First-principles data

Crystal & Case & Functional & Minimum P-Co distance [Å] & Minimum P-Si distance [Å] & Normal expansion relative to the clean grain boundary [Å] \\
\hline
P substituting for Si at the Σ11 (113)[1$\bar{1}$0] symmetric tilt grain boundary in fluorite CoSi$_2$ & 2.13 solute atoms per nm² & r²SCAN & 2.17 & 2.18 & -0.02 \\